Computed values

DFT (PBE) predicts that Ti₃VSi₄ (Pmmm, #47) has a mean density of states in a window of roughly ±0.2 eV centred on EF of 0.620 states/eV per atom.

DFT (PBEsol) gives NbTa3P4 (Pm) (+2.4% uniaxial strain along [100], other dimensions held) a mean density of states in a window of roughly ±0.2 eV centred on EF of 0.365 states/eV per atom, a strain energy Es of 7.532 meV/atom and a σ_uniaxial (tensile > 0) of 6.048 GPa.

DFT (PBE) gives CaCd2S3 (Cmmm) a mean density of states in a window of roughly ±0.2 eV centred on EF of 0.166 states/eV per atom.

DFT (PBEsol) gives MnPO2S2 (Pm) (at 8 GPa) a mean density of states in a window of roughly ±0.2 eV centred on EF of 0.258 states/eV per atom, a spin polarization ratio near the Fermi energy of -48.45 % and a maximum local spin moment of 1.916 Bohr magnetons.

vdW-DF-cx gives NiCdGa₄Bi₄ (C222, #21) a mean density of states in a window of roughly ±0.2 eV centred on EF of 0.514 states/eV per atom.

DFT (PBEsol) predicts that Zr₂Al (I4/mcm, #140) has a mean density of states in a window of roughly ±0.2 eV centred on EF of 1.146 states/eV per atom.

DFT (PBE) predicts that Fe₃Ni₂ (C2/m, #12) (-2.25% uniaxial strain parallel to [001]) has a mean density of states in a window of roughly ±0.2 eV centred on EF of 1.078 states/eV per atom, a spin polarization ratio near the Fermi energy of -54.05 %, a maximum local spin moment of 2.591 Bohr magnetons, a strain energy Es of 6.312 meV/atom and a σ_uniaxial (tensile > 0) of -7.715 GPa. As measured, unstrained Fe0.6Ni0.4 (alloy, Fm-3m) has an ordered moment of 2.44 μB (polycrystal, for Fe, 298 K, disordered, neutron scattering).

DFT (PBE) gives Nb₃NiZn (I4mm, #107) (-0.8% uniaxial strain parallel to [100]) a mean density of states in a window of roughly ±0.2 eV centred on EF of 0.705 states/eV per atom, a strain energy Es of 0.448 meV/atom and a σ_uniaxial (tensile > 0) of -0.946 GPa.

DFT (PBE) predicts that CoAuAg2 (Pmm2) (on the lattice of IrAuAg2) has a mean density of states in a window of roughly ±0.2 eV centred on EF of 1.046 states/eV per atom, a spin polarization ratio near the Fermi energy of -73.85 % and a maximum local spin moment of 1.850 Bohr magnetons.

revTPSS gives CaCu5-type LaCu5 (P6/mmm) a mean density of states in a window of roughly ±0.2 eV centred on EF of 0.699 states/eV per atom.

r2SCAN+rVV10 predicts that GaAlNAs (P3m1, #156) has a mean density of states in a window of roughly ±0.2 eV centred on EF of 0.093 states/eV per atom.

DFT-LDA predicts that Ta₄NbC₅ (I4/mmm, #139) has a mean density of states in a window of roughly ±0.2 eV centred on EF of 0.328 states/eV per atom.

DFT (r2SCAN) gives HfTa₃C₄ (Pm-3m, #221) (under 5 GPa pressure) a mean density of states in a window of roughly ±0.2 eV centred on EF of 0.264 states/eV per atom.

DFT (r2SCAN) predicts that Ga₂PSb (R3m, #160) (-1% equibiaxial strain in (0001)) has a mean density of states in a window of roughly ±0.2 eV centred on EF of 0.018 states/eV per atom, a strain energy Es of 2.437 meV/atom and a direction-averaged in-plane stress σip (positive for tension) of -1.544 GPa.

optB88-vdW predicts that monoclinic niobium ditelluride (+0.8% equibiaxial strain in (001)) has a mean density of states in a window of roughly ±0.2 eV centred on EF of 0.472 states/eV per atom, a strain energy Es of 1.000 meV/atom and a direction-averaged in-plane stress σip (positive for tension) of 0.654 GPa.

DFT (PBEsol) gives Li₂TaNbS₆ (R-3, #148) (uniaxially strained by -1.5% along [0001], zero transverse strain) a mean density of states in a window of roughly ±0.2 eV centred on EF of 0.060 states/eV per atom, a strain energy Es of 1.880 meV/atom and a σ_uniaxial (tensile > 0) of -1.983 GPa.